At the PBEsol ΔSCF on r²SCAN+rVV10 geometries level, a surface O atom (bonded to 3 Hf, and to Nb of the adsorbate; 0.4 Å below the adsorbate-free surface's top heavy atom) beside reacted NbCl5 (split into Cl4Nb (on Hf and O) and Cl (on Hf)) on bare, unpassivated ($\bar{1}$11) surface of the monoclinic polymorph of HfO$_2$ (coverage 0.76 per nm²) (remark: its lab check passed, but had no case like this; other products may be lower) shows a binding energy E$_b$ of the oxygen 1s level with respect to the vacuum level of the surface without adsorbates (calibrated to one measured line) of 536.03 eV and an O 1s binding energy shift relative to the substrate peak of 0.38 eV.